Relaxed structures from a DFT study of interstitial O near the interface of amorphous SiO2 on amorphous InGaZnO4

They can include metastable forms and reference structures, such as a clean host or a free molecule. Learned potentials proposed many of the starting structures, and made any amorphous part.

A periodic cell (Ga20In20O151Si35Zn20, charge +1, net moment 1 μB), relaxed in HSE06:
246
Lattice="11 0 0 0 11 0 0 0 26.3236" pbc="T T T"
O 6.877 4.595 0.029
Si 9.309 10.12 0.105
O 4.722 10.346 0.073
O 7.618 10.009 0.184
O 9.75 0.59 0.434
O 6.696 1.939 0.382
O 1.561 7.516 0.528
Zn 8.83 2.191 0.571
O 4.635 3.816 0.563
Zn 0.447 5.833 0.58
Ga 6.262 0.202 0.7
O 2.157 2.524 0.719
O 2.086 10.459 0.813
In 5.402 5.848 0.93
O 9.545 6.073 1.018
O 6.669 7.496 1.13
O 9.999 9.086 1.179
In 8.64 7.632 1.892
Ga 0.929 8.773 1.894
Zn 3.016 3.9 1.954
In 1.894 1.037 2.185
O 9.078 3.237 2.178
O 1.07 4.765 2.192
O 6.054 10.845 2.471
O 4.331 5.452 2.688
Zn 4.607 9.441 2.662
O 2.715 8.506 2.829
Ga 10.708 3.639 2.859
O 10.988 7.534 3.104
O 0.74 10.296 3.138
O 6.021 2.886 3.196
O 3.505 10.981 3.328
O 0.486 2.058 3.354
O 3.161 2.574 3.433
Zn 7.878 2.515 3.461
Zn 3.673 7.042 3.733
O 8.186 8.588 3.675
Ga 5.565 4.551 3.796
Zn 7.417 10.34 3.821
O 7.028 5.655 3.935
Zn 0.824 5.944 3.874
In 5.03 1.254 3.987
Ga 2.25 9.88 4.141
O 8.573 0.865 4.241
O 5.146 8.278 4.213
O 10.367 4.566 4.491
In 10.651 0.634 4.646
Zn 6.853 7.448 4.818
In 9.983 8.2 4.799
O 2.431 6.184 4.952
Ga 2.548 2.238 5.145
O 6.177 10.959 5.244
O 1.752 0.591 5.405
In 8.426 4.976 5.368
O 4.785 4.617 5.468
O 7.319 3.198 5.609
O 2.628 9.053 5.7
O 8.627 6.979 5.849
O 10.541 9.878 5.763
O 4.248 1.926 5.907
Zn 5.073 9.393 5.899
O 0.23 7.041 6.138
O 1.866 3.597 6.234
In 7.933 1.252 6.342
O 10.129 1.882 6.298
Zn 10.873 3.679 6.287
Ga 3.156 4.98 6.269
Ga 1.95 7.542 6.492
Ga 5.662 3.523 6.726
O 6.207 7.978 6.861
In 1.983 10.513 7.239
O 9.454 4.798 7.299
O 3.173 6.442 7.417
Ga 10.022 6.64 7.504
O 4.247 10.176 7.515
O 8.105 10.504 7.483
Ga 4.507 0.998 7.622
O 6.137 1.849 7.594
Zn 9.985 9.87 7.632
O 6.532 4.911 7.728
O 3.987 3.935 7.919
Ga 7.511 8.788 7.877
Zn 5.336 6.606 8.002
O 2.76 1.27 8.236
O 1.639 8.625 8.185
Zn 10.399 1.689 8.305
O 9.217 8.126 8.273
O 8.506 2.216 8.413
Ga 2.439 3.044 8.507
O 0.319 10.987 8.459
Ga 7.969 4.026 8.599
O 0.605 3.256 8.776
O 0.391 6.158 8.796
Ga 6.866 1.435 9.36
In 2.281 7.001 9.4
O 4.395 7.623 9.467
O 5.059 0.691 9.643
O 6.812 9.017 9.583
In 4.757 9.619 9.605
Ga 10.79 4.672 9.661
Zn 4.965 4.159 9.843
O 6.694 3.232 9.944
O 8.959 4.87 9.942
Zn 0.914 9.626 9.962
O 3.208 3.042 10.292
O 3.422 5.658 10.612
O 6.199 5.87 10.596
O 2.89 10.06 10.705
O 7.674 0.632 10.814
O 10.226 10.194 10.788
In 3.183 1.087 10.91
In 8.272 9.572 10.91
O 1.367 7.986 11.138
Ga 4.781 6.785 11.237
O 0.556 4.907 11.35
Ga 7.894 5.697 11.279
O 9.742 2.43 11.405
Zn 2.409 4.327 11.479
Ga 10.483 0.774 11.712
O 8.925 7.155 11.72
In 7.71 2.544 11.831
O 1.238 1.289 11.858
O 4.729 8.416 12.13
In 0.073 6.864 12.31
O 5.685 2.4 12.358
Zn 10.561 3.722 12.607
O 7.637 4.495 12.653
In 2.694 8.961 12.695
O 7.548 9.384 12.847
O 3.592 0.933 12.997
O 4.472 5.575 13.199
O 2.353 3.601 13.355
O 9.896 10.951 13.355
Si 5.061 1.432 13.532
O 2.22 6.986 13.507
Zn 8.478 7.804 13.572
Ga 5.736 9.124 13.594
O 5.917 0.052 13.684
O 10.357 5.404 13.654
O 10.401 8.311 13.693
Zn 7.882 0.12 13.78
O 1.317 10.131 13.85
In 1.687 1.325 13.949
In 5.953 4.103 13.93
O 8.21 2.008 14.036
O 10.86 2.51 14.087
Si 3.248 5.964 14.17
Si 10.748 9.804 14.159
O 2.338 4.417 14.357
O 6.627 7.707 14.498
O 4.068 9.17 14.585
O 5.02 2.449 14.758
Si 9.488 2.454 14.958
Si 9.82 5.382 15.179
O 8.676 6.549 15.338
O 9.175 3.947 15.508
O 6.389 5.209 15.532
O 3.568 6.046 15.73
Si 7.039 6.631 15.658
O 10.243 9.951 15.698
O 2.087 1.758 15.844
O 9.753 1.481 16.213
O 0.055 5.685 16.155
Si 4.102 9.635 16.16
O 5.354 10.642 16.304
O 7.855 10.796 16.529
O 2.763 10.371 16.655
Si 9.464 10.97 16.69
O 4.344 3.829 17.037
Si 2.46 0.912 17.134
O 6.788 7.241 17.128
Si 3.645 5.261 17.17
O 4.422 8.423 17.156
Si 6.467 0.253 17.278
O 6.269 1.855 17.374
O 2.121 5.091 17.688
Si 0.569 5.549 17.669
O 3.749 1.473 17.949
Si 4.909 2.592 17.901
Si 5.429 7.474 17.979
O 1.261 0.914 18.21
O 4.563 6.126 18.182
O 9.934 10.726 18.201
O 0.459 7.026 18.321
O 10.628 4.518 18.482
O 6.417 10.635 18.769
Si 10.925 0.696 19.055
O 10.087 2.058 19.278
O 5.282 3.14 19.382
O 5.92 8.126 19.377
O 2.531 8.093 19.608
Si 10.364 3.563 19.759
Si 1.073 7.401 19.756
Si 5.878 9.66 19.932
O 4.318 9.916 20.29
O 0.294 0.049 20.474
O 3.126 4.131 20.473
O 0.115 8.431 20.542
O 1.241 6.042 20.598
O 0.676 3.506 20.69
Si 4.7 3.885 20.672
O 9.127 4.109 20.668
Si 3.301 8.802 20.85
O 5.344 5.355 20.906
Si 1.745 4.612 21.12
O 6.695 9.884 21.292
Si 0.605 9.748 21.359
O 4.032 7.631 21.708
O 2.176 9.572 21.718
O 4.951 2.998 21.998
Si 5.02 6.412 22.082
Si 8.815 4.004 22.25
O 7.525 3.083 22.515
O 6.449 7.021 22.478
O 1.883 4.753 22.716
O 10.831 9.866 22.749
O 8.885 8.094 22.843
Si 6.753 10.43 22.826
O 8.537 5.463 22.945
O 6.077 0.888 22.963
Si 6.102 2.487 23.001
O 10.14 3.467 23
O 8.336 10.656 23.123
Si 7.859 6.916 23.21
O 4.353 5.57 23.324
Si 9.43 9.517 23.422
Si 2.909 5.075 23.903
O 6.094 9.421 23.877
O 5.772 2.996 24.507
Si 10.547 3.49 24.568
O 0.706 2.399 24.833
O 2.954 3.706 24.783
O 2.377 6.355 24.757
O 7.61 6.936 24.825
O 9.683 9.445 25.007
O 2.947 0.937 25.116
O 2.825 9.106 25.081
O 10.874 4.976 25.174
O 9.113 3.229 25.319
Si 2.22 2.388 25.422
In 6.218 8.467 25.633
In 8.701 5.309 25.666
Si 2.76 7.601 25.718
Si 3.131 10.5 25.893
Si 5.938 3.272 26.086
O 4.316 7.323 26.198

A periodic cell (Ga20In20O151Si35Zn20, charge +1, net moment 1 μB), relaxed in HSE06:
246
Lattice="11 0 0 0 11 0 0 0 26.3236" pbc="T T T"
O 4.748 10.333 0.044
Si 9.328 10.091 0.061
O 7.638 9.996 0.17
O 9.802 0.557 0.352
O 6.751 1.919 0.468
Zn 8.878 2.147 0.537
Zn 0.464 5.83 0.535
O 1.572 7.513 0.507
O 4.665 3.773 0.568
Ga 6.279 0.176 0.703
O 2.137 2.528 0.694
O 2.108 10.459 0.797
In 5.423 5.821 0.912
O 9.565 6.066 0.977
O 6.708 7.454 1.098
O 10.019 9.071 1.141
Zn 3.01 3.912 1.924
In 8.67 7.614 1.889
Ga 0.915 8.781 1.875
O 9.094 3.24 2.11
In 1.872 1.046 2.157
O 1.074 4.79 2.17
O 6.015 10.854 2.467
O 4.309 5.474 2.653
Zn 4.557 9.478 2.656
Ga 10.698 3.681 2.827
O 2.663 8.531 2.825
O 10.934 7.556 3.082
O 0.703 10.33 3.114
O 5.996 2.932 3.193
O 3.465 0 3.334
O 0.483 2.103 3.35
O 3.151 2.567 3.363
Zn 7.848 2.562 3.361
O 8.162 8.64 3.626
Zn 3.656 7.067 3.701
Ga 5.546 4.6 3.79
Zn 7.389 10.388 3.81
O 7.001 5.723 3.874
Zn 0.802 5.978 3.854
In 4.979 1.306 3.974
Ga 2.2 9.913 4.136
O 8.529 0.94 4.199
O 5.105 8.327 4.195
O 10.286 4.643 4.414
In 10.601 0.695 4.627
Zn 6.817 7.52 4.774
In 9.942 8.249 4.778
O 2.392 6.283 4.933
Ga 2.444 2.288 5.058
O 6.153 0.031 5.231
In 8.375 5.053 5.335
O 1.672 0.637 5.412
O 4.748 4.716 5.439
O 7.257 3.302 5.618
O 2.61 9.131 5.705
O 10.425 9.951 5.732
O 8.566 7.055 5.825
O 4.119 1.936 5.856
O 1.724 3.721 5.945
Zn 5.017 9.479 5.878
O 0.192 7.128 6.129
Zn 10.807 3.756 6.207
Ga 3.063 5.003 6.225
In 7.869 1.349 6.294
O 10.06 1.954 6.283
Ga 1.923 7.612 6.472
Ga 5.602 3.679 6.761
O 6.151 8.082 6.831
O 9.431 4.885 7.259
In 1.96 10.614 7.256
O 3.121 6.498 7.399
Ga 9.996 6.723 7.497
O 4.192 10.31 7.498
O 8.013 10.624 7.504
Ga 4.418 1.142 7.574
O 6.057 1.978 7.556
Zn 9.908 10 7.598
O 3.835 3.991 7.72
O 6.512 5.047 7.709
Zn 5.236 6.639 7.874
Ga 7.462 8.867 7.854
O 9.18 8.226 8.238
O 1.623 8.712 8.169
Zn 10.397 1.833 8.281
O 0.263 0.086 8.441
O 2.744 1.398 8.4
O 8.467 2.357 8.402
Ga 7.937 4.161 8.553
Ga 2.535 3.214 8.732
O 0.669 3.364 8.815
O 0.362 6.259 8.791
Ga 6.814 1.516 9.262
In 2.262 7.073 9.399
O 4.417 7.701 9.374
In 4.758 9.721 9.549
O 5.071 0.779 9.643
O 6.792 9.04 9.585
Ga 10.821 4.766 9.681
O 8.963 4.985 9.886
Zn 0.863 9.674 9.891
O 6.682 3.304 9.996
O 3.313 3.242 10.482
O 7.729 0.663 10.635
O 2.894 10.153 10.62
In 3.166 1.192 10.812
O 3.345 5.9 10.804
O 10.238 10.22 10.85
O 6.215 5.91 10.903
In 8.267 9.625 10.887
Zn 5.149 4.101 11.011
Ga 4.798 7.008 11.101
O 1.338 8.117 11.076
Ga 7.992 5.803 11.277
O 9.927 2.464 11.375
O 0.511 5.043 11.385
In 7.92 2.537 11.548
Ga 10.581 0.792 11.731
O 8.914 7.324 11.709
Zn 2.394 4.559 11.807
O 1.316 1.305 11.864
O 4.763 8.6 12.059
In 0.044 7.03 12.274
O 6.044 2.296 12.488
O 8.112 4.428 12.525
In 2.727 9.247 12.612
Zn 10.484 3.884 12.659
O 7.503 9.566 12.848
O 3.726 0.901 12.878
O 4.903 4.654 13.065
O 2.909 6.482 13.339
O 9.864 0.12 13.408
Si 5.112 1.433 13.505
O 2.541 3.549 13.466
O 1.965 7.372 13.488
Zn 8.487 7.994 13.575
Ga 5.739 9.184 13.596
O 10.375 5.592 13.689
O 10.376 8.499 13.68
O 1.323 10.335 13.818
Zn 7.894 0.244 13.887
In 1.773 1.577 13.924
O 5.939 0.152 14.017
In 6.755 3.884 14.027
O 10.855 2.628 14.139
O 8.168 2.188 14.237
Si 3.903 4.031 14.192
Si 10.781 9.972 14.162
O 6.656 7.707 14.405
O 4.064 9.237 14.515
O 4.789 2.635 14.623
Si 9.543 2.577 15.073
Si 9.878 5.534 15.211
O 8.718 6.681 15.402
O 9.194 4.095 15.542
O 3.644 4.991 15.46
O 6.518 5.198 15.492
Si 7.067 6.674 15.61
O 10.368 10.09 15.726
O 2.283 1.719 15.872
Si 4.038 9.496 16.128
O 0.124 5.722 16.177
O 9.746 1.576 16.313
O 7.911 10.75 16.445
O 5.383 10.329 16.457
O 2.726 10.265 16.636
Si 9.502 0.024 16.711
O 6.686 7.293 17.04
O 4.189 8.147 16.983
Si 3.673 4.86 17.078
Si 2.484 0.797 17.154
Si 6.537 0.012 17.311
O 4.402 3.468 17.29
O 6.267 1.596 17.473
O 2.151 4.901 17.632
Si 0.645 5.48 17.67
O 4.572 5.893 17.941
Si 5.281 7.331 17.851
O 1.206 0.869 18.134
O 3.756 1.159 18.12
Si 4.938 2.254 18.149
O 9.879 10.729 18.236
O 0.603 6.959 18.318
O 10.649 4.493 18.484
O 6.626 10.376 18.786
Si 10.927 0.662 19.067
O 10.111 2.031 19.314
O 5.719 7.968 19.282
O 5.348 2.811 19.61
O 2.631 8.084 19.593
Si 1.198 7.351 19.747
Si 10.365 3.547 19.768
Si 5.922 9.467 19.913
O 4.406 9.889 20.312
O 3.131 3.919 20.465
O 0.212 8.357 20.531
O 0.347 10.986 20.456
O 1.415 5.992 20.572
O 0.66 3.505 20.715
O 9.108 4.075 20.66
Si 4.696 3.724 20.764
O 5.285 5.234 20.893
Si 3.376 8.776 20.857
Si 1.802 4.537 21.117
O 6.752 9.639 21.274
Si 0.667 9.688 21.348
O 4.082 7.583 21.707
O 2.24 9.543 21.714
Si 5.046 6.335 22.059
O 4.903 2.956 22.162
Si 8.81 3.938 22.247
O 6.504 6.917 22.382
O 7.515 3.021 22.508
O 1.951 4.71 22.706
O 10.874 9.788 22.728
O 6.117 0.78 22.836
O 8.928 8.009 22.81
Si 6.791 10.312 22.764
Si 6.124 2.372 23.032
O 10.145 3.396 22.972
O 8.556 5.388 22.964
O 8.373 10.572 23.046
Si 7.88 6.851 23.182
O 4.404 5.548 23.345
Si 9.462 9.439 23.382
O 6.132 9.343 23.849
Si 2.952 5.057 23.907
Si 10.567 3.46 24.537
O 5.835 2.798 24.567
O 2.401 6.343 24.739
O 0.74 2.381 24.782
O 2.994 3.696 24.793
O 7.604 6.894 24.787
O 9.677 9.385 24.971
O 2.975 0.93 25.103
O 10.893 4.951 25.131
O 2.846 9.096 25.067
O 9.137 3.2 25.294
Si 2.24 2.377 25.403
In 8.715 5.278 25.642
In 6.241 8.436 25.626
Si 2.778 7.591 25.706
Si 3.153 10.491 25.878
Si 5.974 3.215 26.118
O 4.331 7.308 26.193
O 6.887 4.564 26.312

A periodic cell (Ga20In20O151Si35Zn20), relaxed in HSE06:
246
Lattice="11 0 0 0 11 0 0 0 26.3236" pbc="T T T"
O 6.872 4.579 0.014
O 4.744 10.341 0.027
Si 9.302 10.102 0.105
O 7.612 9.992 0.188
O 9.743 0.576 0.41
O 6.695 1.922 0.38
O 1.555 7.51 0.529
Zn 8.829 2.179 0.579
O 4.636 3.795 0.552
Zn 0.438 5.823 0.595
Ga 6.26 0.186 0.713
O 2.163 2.514 0.722
O 2.12 10.464 0.815
In 5.394 5.827 0.928
O 9.534 6.068 1.009
O 6.655 7.478 1.122
O 9.99 9.074 1.181
In 8.624 7.621 1.888
Ga 0.93 8.743 1.919
Zn 3 3.89 1.973
In 1.903 1.022 2.199
O 9.056 3.236 2.178
O 1.053 4.748 2.192
O 6.046 10.808 2.477
O 4.322 5.424 2.682
Zn 4.614 9.407 2.725
O 2.72 8.484 2.844
Ga 10.693 3.62 2.864
O 10.976 7.508 3.099
O 0.746 10.272 3.129
O 5.998 2.852 3.191
O 0.445 2.02 3.318
O 3.507 10.955 3.349
O 3.129 2.55 3.437
Zn 7.862 2.51 3.47
O 8.167 8.574 3.662
Ga 5.557 4.523 3.799
Zn 3.661 7.01 3.756
Zn 7.412 10.324 3.85
O 7.022 5.624 3.92
Zn 0.803 5.921 3.902
In 5.037 1.217 4.012
O 8.556 0.859 4.246
Ga 2.239 9.866 4.162
O 5.143 8.23 4.261
O 10.365 4.537 4.499
In 10.638 0.633 4.657
Zn 6.842 7.409 4.849
In 9.955 8.187 4.788
O 2.421 6.147 4.943
Ga 2.559 2.216 5.167
O 6.165 10.906 5.266
O 1.74 0.574 5.398
In 8.423 4.961 5.373
O 4.774 4.598 5.464
O 7.305 3.19 5.596
O 2.619 9.022 5.712
O 10.546 9.86 5.735
O 8.59 6.971 5.824
O 4.255 1.891 5.9
Zn 5.067 9.326 5.964
O 0.186 7.023 6.109
O 10.109 1.884 6.304
O 1.876 3.568 6.262
Zn 10.877 3.677 6.338
Ga 3.159 4.99 6.291
In 7.932 1.273 6.363
Ga 1.887 7.535 6.522
Ga 5.662 3.545 6.746
O 6.229 7.957 6.956
In 2.002 10.5 7.25
O 9.447 4.8 7.289
O 2.98 6.384 7.458
Ga 10.017 6.634 7.519
O 4.25 10.168 7.541
O 8.169 10.53 7.454
Ga 4.523 0.989 7.632
O 6.143 1.864 7.61
Zn 10.038 9.853 7.62
O 6.592 4.916 7.715
O 4.002 3.904 7.89
Ga 7.534 8.858 7.872
O 2.762 1.266 8.188
O 1.59 8.634 8.186
Zn 10.377 1.678 8.328
O 9.218 8.138 8.253
O 0.33 0.007 8.444
Ga 2.399 3.033 8.439
Zn 5.721 6.638 8.406
O 8.495 2.226 8.458
Ga 7.977 4.028 8.622
O 0.568 3.276 8.73
O 0.358 6.176 8.799
Ga 6.836 1.48 9.427
In 2.288 6.981 9.407
O 4.359 7.64 9.499
O 6.828 9.099 9.575
O 5.057 0.706 9.653
Ga 10.793 4.685 9.681
In 4.748 9.622 9.655
Zn 4.859 4.075 9.8
O 8.958 4.888 9.946
O 6.645 3.296 9.954
Zn 0.914 9.626 9.971
O 3.139 3.016 10.225
O 6.307 6.143 10.458
O 3.537 5.571 10.551
O 2.875 10.08 10.697
O 10.233 10.256 10.76
O 7.696 0.702 10.867
In 3.146 1.098 10.916
In 8.295 9.613 10.915
O 1.391 7.993 11.116
O 0.603 4.979 11.308
Ga 7.93 5.789 11.258
Ga 4.787 6.754 11.31
O 9.798 2.513 11.45
Zn 2.467 4.324 11.498
Ga 10.486 0.823 11.723
O 8.988 7.214 11.715
O 1.239 1.316 11.862
In 7.768 2.65 11.867
O 4.731 8.448 12.117
In 0.135 6.872 12.345
O 5.714 2.414 12.351
O 7.518 4.607 12.605
Zn 10.863 3.704 12.667
In 2.696 8.989 12.718
O 7.547 9.388 12.827
O 3.623 0.906 12.974
O 4.46 5.644 13.122
O 2.16 3.579 13.224
O 9.874 10.955 13.325
Si 5.079 1.437 13.511
O 2.215 7 13.463
O 10.354 5.4 13.636
Zn 8.514 7.841 13.569
Ga 5.736 9.139 13.585
O 5.936 0.06 13.687
Zn 7.888 0.152 13.707
O 10.437 8.347 13.709
O 1.331 10.2 13.836
In 1.771 1.477 13.949
In 5.864 4.134 13.9
O 8.187 2.042 14.028
O 10.834 2.453 14.137
Si 3.171 5.879 14.126
Si 10.772 9.854 14.148
O 2.377 4.432 14.346
O 6.624 7.732 14.486
O 4.064 9.201 14.58
O 5.003 2.446 14.741
Si 9.456 2.47 14.971
Si 9.813 5.393 15.153
O 8.668 6.565 15.3
O 9.157 3.97 15.505
O 6.38 5.218 15.496
Si 7.03 6.639 15.624
O 3.581 6.077 15.678
O 10.261 10.016 15.687
O 2.06 1.757 15.893
O 0.023 5.712 16.154
Si 4.097 9.647 16.155
O 9.659 1.522 16.26
O 5.341 10.662 16.304
O 7.846 10.759 16.556
O 2.762 10.367 16.684
Si 9.449 10.988 16.694
O 4.349 3.833 17.01
Si 3.644 5.269 17.098
O 6.79 7.232 17.107
O 4.431 8.435 17.147
Si 2.461 0.908 17.161
Si 6.463 0.254 17.276
O 6.276 1.858 17.368
O 2.124 5.095 17.646
Si 0.574 5.548 17.645
Si 4.912 2.602 17.879
O 3.759 1.478 17.962
Si 5.427 7.465 17.951
O 4.553 6.123 18.14
O 9.941 10.728 18.198
O 1.285 0.9 18.269
O 0.466 7.017 18.323
O 10.645 4.513 18.479
O 6.401 10.642 18.773
Si 10.923 0.688 19.067
O 10.088 2.055 19.286
O 5.293 3.156 19.362
O 5.914 8.115 19.358
O 2.536 8.089 19.609
Si 10.37 3.562 19.753
Si 1.082 7.389 19.751
Si 5.878 9.646 19.92
O 4.324 9.908 20.301
O 0.254 0.036 20.498
O 3.125 4.103 20.474
O 0.122 8.414 20.545
O 1.26 6.035 20.6
O 0.674 3.501 20.696
Si 4.703 3.878 20.656
O 9.134 4.111 20.668
O 5.328 5.356 20.898
Si 3.301 8.799 20.851
Si 1.75 4.6 21.119
O 6.706 9.857 21.278
Si 0.599 9.733 21.363
O 4.025 7.629 21.718
O 2.175 9.574 21.713
O 4.969 2.991 21.981
Si 5.012 6.405 22.081
Si 8.822 3.994 22.248
O 7.539 3.064 22.511
O 6.447 7.004 22.47
O 1.885 4.744 22.715
O 8.882 8.074 22.838
O 10.84 9.83 22.765
Si 6.762 10.41 22.809
O 6.086 0.87 22.939
Si 6.111 2.469 22.988
O 10.145 3.46 23.004
O 8.532 5.448 22.951
O 8.347 10.639 23.108
Si 7.852 6.903 23.21
O 4.351 5.563 23.325
Si 9.43 9.494 23.423
Si 2.906 5.073 23.904
O 6.11 9.4 23.862
O 5.778 2.968 24.497
Si 10.549 3.482 24.573
O 2.369 6.357 24.749
O 0.711 2.394 24.835
O 2.952 3.706 24.786
O 7.6 6.926 24.823
O 9.668 9.419 25.008
O 2.953 0.937 25.105
O 2.823 9.103 25.08
O 10.874 4.969 25.176
O 9.116 3.216 25.323
Si 2.224 2.384 25.427
In 6.201 8.465 25.633
In 8.695 5.297 25.661
Si 2.753 7.598 25.718
Si 3.145 10.5 25.885
Si 5.938 3.252 26.078
O 4.308 7.31 26.194

A periodic cell (Ga20In20O151Si35Zn20), relaxed in HSE06:
246
Lattice="11 0 0 0 11 0 0 0 26.3236" pbc="T T T"
O 6.871 4.563 0
Si 9.318 10.088 0.084
O 7.629 9.976 0.177
O 9.765 0.563 0.373
O 6.717 1.907 0.415
O 1.556 7.513 0.52
Zn 8.845 2.156 0.571
O 4.642 3.771 0.56
Zn 0.438 5.826 0.573
Ga 6.273 0.164 0.701
O 2.159 2.513 0.708
O 2.158 10.47 0.803
In 5.386 5.81 0.917
O 9.534 6.065 0.979
O 6.645 7.461 1.107
O 10.002 9.066 1.165
In 8.618 7.62 1.845
Ga 0.927 8.736 1.922
Zn 2.978 3.886 1.969
O 9.039 3.25 2.144
In 1.893 1.021 2.185
O 1.042 4.752 2.178
O 6.017 10.791 2.457
O 4.292 5.428 2.666
Zn 4.572 9.409 2.722
Ga 10.671 3.632 2.839
O 2.694 8.491 2.858
O 10.963 7.495 3.08
O 0.738 10.283 3.097
O 5.972 2.864 3.169
O 0.413 2.025 3.276
O 3.097 2.542 3.425
Zn 7.837 2.532 3.429
O 3.488 10.953 3.355
O 8.146 8.582 3.606
Zn 3.636 7.011 3.747
Ga 5.525 4.528 3.786
Zn 7.396 10.33 3.824
O 7.003 5.613 3.872
Zn 0.793 5.915 3.887
In 5.015 1.224 3.976
O 8.525 0.878 4.205
Ga 2.201 9.896 4.187
O 5.119 8.23 4.254
O 10.328 4.551 4.471
In 10.612 0.647 4.616
Zn 6.819 7.411 4.762
In 9.916 8.156 4.752
O 2.393 6.172 4.945
Ga 2.536 2.213 5.171
O 6.145 10.918 5.238
O 1.711 0.567 5.384
In 8.39 4.981 5.361
O 4.752 4.642 5.454
O 7.274 3.209 5.579
O 10.51 9.852 5.642
O 2.586 9.037 5.732
O 4.266 1.943 5.849
O 8.514 6.997 5.783
Zn 5.066 9.333 5.948
O 0.151 7.012 6.097
O 1.838 3.602 6.203
In 7.897 1.28 6.321
O 10.072 1.894 6.267
Zn 10.852 3.68 6.289
Ga 3.129 4.999 6.289
Ga 1.86 7.532 6.507
Ga 5.631 3.559 6.715
O 6.185 7.972 6.985
O 9.435 4.822 7.27
In 1.967 10.491 7.302
O 8.123 10.513 7.386
O 2.97 6.4 7.457
Ga 10.048 6.626 7.543
Zn 9.987 9.865 7.495
O 4.247 10.191 7.522
Ga 4.467 1.024 7.576
O 6.104 1.867 7.577
O 6.568 4.926 7.691
Ga 7.546 8.828 7.841
O 3.968 3.92 7.889
O 2.702 1.341 7.987
O 9.238 8.14 8.226
O 1.516 8.597 8.171
Zn 10.334 1.683 8.3
O 8.455 2.247 8.417
Zn 5.685 6.633 8.392
O 0.227 10.991 8.387
Ga 2.378 3.04 8.472
Ga 7.955 4.046 8.591
O 0.547 3.262 8.737
O 0.367 6.166 8.829
Ga 6.756 1.531 9.366
In 2.314 7.002 9.42
O 4.375 7.665 9.524
O 4.97 0.755 9.632
O 6.886 9.099 9.565
In 4.854 9.642 9.552
Ga 10.789 4.669 9.681
Zn 4.824 4.127 9.8
O 6.606 3.324 9.935
O 8.954 4.861 9.931
Zn 0.673 9.498 9.91
O 3.121 3.037 10.246
O 2.369 10.533 10.152
O 6.31 6.112 10.447
O 3.502 5.578 10.591
O 7.596 0.729 10.78
In 8.288 9.742 10.908
O 10.237 10.345 10.866
In 3.266 1.189 11.106
O 1.394 7.998 11.125
O 3.345 9.943 11.094
Ga 7.943 5.789 11.235
O 0.541 4.931 11.347
Ga 4.814 6.704 11.356
O 9.789 2.442 11.475
Zn 2.388 4.289 11.55
O 9.006 7.197 11.708
In 7.752 2.601 11.814
Ga 10.652 0.852 11.883
O 1.34 1.557 12.061
O 4.799 8.316 12.259
O 5.744 2.41 12.374
In 0.137 6.863 12.352
Zn 10.583 3.787 12.644
O 7.625 4.569 12.582
O 7.596 9.463 12.825
In 2.75 8.77 12.919
O 4.596 5.595 13.107
O 3.656 1.111 13.167
O 2.215 6.756 13.427
O 2.479 4.098 13.485
Zn 8.545 7.876 13.534
O 9.99 10.995 13.451
Si 5.182 1.492 13.611
Ga 5.799 9.143 13.616
O 5.973 0.075 13.749
O 10.265 5.45 13.677
O 10.435 8.332 13.726
Zn 7.961 0.148 13.824
O 1.414 10.052 13.831
In 6.032 4.192 13.938
Si 3.161 5.529 13.937
O 8.269 2.047 14.032
In 1.932 2.023 14.059
O 10.893 2.652 14.187
Si 10.872 9.817 14.191
O 6.781 7.793 14.516
O 4.127 9.167 14.627
O 5.239 2.51 14.834
Si 9.501 2.503 15.005
Si 9.815 5.398 15.226
O 6.407 5.313 15.545
O 3.456 5.579 15.523
O 8.74 6.593 15.504
O 9.124 3.978 15.568
Si 7.102 6.711 15.7
O 10.374 9.963 15.745
O 2.164 1.953 16.024
O 0.119 5.605 16.14
O 9.765 1.496 16.237
Si 4.102 9.661 16.18
O 5.4 10.6 16.348
O 7.923 10.748 16.503
O 2.778 10.46 16.614
Si 9.533 10.964 16.686
O 4.433 3.697 17.107
Si 3.641 5.08 17.057
O 6.738 7.348 17.134
Si 2.509 0.959 17.209
O 4.312 8.433 17.188
Si 6.55 0.164 17.3
O 6.355 1.758 17.48
O 2.147 4.937 17.684
Si 0.627 5.481 17.652
Si 5.339 7.449 17.941
Si 4.995 2.495 17.996
O 4.516 6.07 17.997
O 3.822 1.387 18.073
O 9.957 10.732 18.214
O 1.299 0.908 18.276
O 0.582 6.978 18.277
O 10.628 4.525 18.499
O 6.518 10.479 18.762
Si 10.937 0.693 19.08
O 10.095 2.055 19.294
O 5.795 8.025 19.394
O 5.37 3.075 19.465
O 2.608 8.093 19.604
Si 1.162 7.373 19.718
Si 10.356 3.563 19.766
Si 5.903 9.565 19.931
O 4.371 9.927 20.329
O 0.266 0.029 20.504
O 3.124 3.994 20.466
O 0.18 8.394 20.492
O 1.346 6.02 20.566
O 0.658 3.51 20.708
Si 4.703 3.832 20.703
O 9.114 4.099 20.677
O 5.265 5.341 20.896
Si 3.341 8.81 20.861
Si 1.776 4.573 21.107
Si 0.622 9.71 21.341
O 6.751 9.77 21.276
O 2.197 9.581 21.7
O 4.04 7.643 21.753
O 4.953 2.99 22.056
Si 5.011 6.399 22.087
Si 8.818 3.967 22.26
O 6.468 6.964 22.436
O 7.536 3.037 22.523
O 1.917 4.74 22.699
O 10.856 9.773 22.739
O 8.895 8.037 22.83
Si 6.787 10.367 22.792
O 6.103 0.828 22.892
Si 6.118 2.425 23.009
O 10.149 3.432 22.996
O 8.535 5.415 22.979
O 8.369 10.608 23.094
Si 7.854 6.878 23.21
O 4.369 5.57 23.349
Si 9.447 9.457 23.408
O 6.129 9.365 23.845
Si 2.915 5.075 23.905
O 5.793 2.887 24.528
Si 10.559 3.463 24.564
O 2.359 6.36 24.736
O 0.727 2.38 24.814
O 2.961 3.711 24.788
O 7.591 6.911 24.818
O 9.685 9.392 24.993
O 2.974 0.94 25.088
O 2.828 9.101 25.063
O 10.882 4.951 25.162
O 9.126 3.195 25.312
Si 2.236 2.381 25.416
In 8.694 5.273 25.644
In 6.19 8.451 25.627
Si 2.75 7.599 25.707
Si 3.163 10.5 25.864
Si 5.949 3.224 26.098
O 4.301 7.299 26.185
O 4.769 10.329 26.304
